First-principles data

diamond cubic Si [Fd-3m], interstitial C next to interstitial H, net spin 0 μB at charge +1 and 1 μB at charge 0
functional: DD-r2SCAN
mass-weighted displacement ΔQ between the charge states (+1/0): 1.92 amu^½ Å
largest displacement of an atom between the charge states (+1/0): 0.33 Å

germanium-I, interstitial H (Hᵢ), net spin 0 μB at charge +1 and 1 μB at charge 0
functional: DFT-HSE06
remark: one charge is never the lowest (negative U)
mass-weighted displacement ΔQ between the charge states (+1/0): 0.88 amu^½ Å
largest displacement of an atom between the charge states (+1/0): 0.03 Å

alpha-quartz SiO2 [P3221], interstitial Ir, net spin 1 μB at charge +2 and 2 μB at charge +1, in a metastable form at charge +1
functional: HISS
mass-weighted displacement ΔQ between the charge states (+2/+1): 6.28 amu^½ Å
largest displacement of an atom between the charge states (+2/+1): 0.52 Å

4H-carborundum, Ir-for-Si substitution (IrSi), on the hexagonal site of Si, net spin 2 μB at charge -1 and 3 μB at charge -2
functional: DD-r2SCAN
mass-weighted displacement ΔQ between the charge states (-1/-2): 0.59 amu^½ Å
largest displacement of an atom between the charge states (-1/-2): 0.06 Å

interstitial H near the a-ZrO₂/a-SiO₂ interface, 0.8 Å into the amorphous SiO2 from interface 1, bonded to 1 O at charge +1, bonded to 1 Zr at charge -1
functional: DFT-HSE06
remark: one site in one model; includes a wider rearrangement of the stack; not converged with the cell's size; its depth differs with its charge; this method missed its lab check; includes rebonding
mass-weighted displacement ΔQ between the charge states (+1/-1): 19.6 amu^½ Å

monoclinic hafnium(IV) oxide [P2₁/c, #14], vacancy–F complex (VO–FO), on the O site with 4 Hf neighbours at a mean 2.20 Å and the O site with 3 Hf neighbours at a mean 2.08 Å, net spin 1 μB at charge +2 and 0 μB at charge +1, in a metastable form at charge +2
functional: HISS
remark: the pair isn't bound at some charges
mass-weighted displacement ΔQ between the charge states (+2/+1): 2.92 amu^½ Å
largest displacement of an atom between the charge states (+2/+1): 0.10 Å

β-trisilicon tetranitride [P6₃/m, #176], interstitial Ti (Tiᵢ), net spin 2 μB at charge +2 and 3 μB at charge +1
functional: DFT-r2SCAN
mass-weighted displacement ΔQ between the charge states (+2/+1): 0.63 amu^½ Å
largest displacement of an atom between the charge states (+2/+1): 0.04 Å

zinc-blende gallium monophosphide, Ru-for-Ga substitution (RuGa), net spin 1 μB at charge 0 and 2 μB at charge -1
functional: HISS
remark: the spin is unsure
mass-weighted displacement ΔQ between the charge states (0/-1): 2.12 amu^½ Å
largest displacement of an atom between the charge states (0/-1): 0.12 Å

wurtzite gallium mononitride, H–Ge complex (Hᵢ–Ge_Ga), net spin 1 μB at charge +1 and 0 μB at charge 0, in a metastable form at charge 0
functional: HISS
remark: one charge is never the lowest (negative U); the pair isn't bound at some charges
mass-weighted displacement ΔQ between the charge states (+1/0): 2.21 amu^½ Å
largest displacement of an atom between the charge states (+1/0): 0.21 Å

InGaZnO4 [P2/m], interstitial N, with its cations ordered, net spin 0 μB at charge +3 and 1 μB at charge +2
functional: DFT-HSE06
remark: an unsure charge correction
mass-weighted displacement ΔQ between the charge states (+3/+2): 3.40 amu^½ Å
largest displacement of an atom between the charge states (+3/+2): 0.15 Å

beta-gallium sesquioxide, interstitial Ga (Gaᵢ), net spin 1 μB at charge +2 and 0 μB at charge +1
functional: DD-r2SCAN
remark: one charge is never the lowest (negative U)
mass-weighted displacement ΔQ between the charge states (+2/+1): 2.85 amu^½ Å
largest displacement of an atom between the charge states (+2/+1): 0.23 Å

wurtzite ZnO [P63mc], Mn on Zn's site, net spin 4 μB at charge +1 and 5 μB at charge 0
functional: DFT-HSE06
mass-weighted displacement ΔQ between the charge states (+1/0): 2.16 amu^½ Å
largest displacement of an atom between the charge states (+1/0): 0.22 Å